Compound	Symmetry	System	Method	Result
U2BiN2	I4/mmm	+1.6% biaxial strain in the (001) plane	WC	total magnetic moment per atom 0.60 μ_B/atom
Rb₂ZnCl₂Br₂	No. 139	-	optPBE-vdW	atomic volume 31.0 A^3/atom